Calculated properties

Within r2SCAN+SOC, a sheet of Hf3TiS8 (space group R-3m) (1 layer) is found to have a VBM depth below vacuum of 6.5 eV.
Within r2SCAN+D3(BJ)-ATM, an orthorhombic vanadium pentoxide(1 0 0) slab (space group Pmmn) (7.1 Å slab) is found to have a VBM depth below vacuum of 7.9 eV.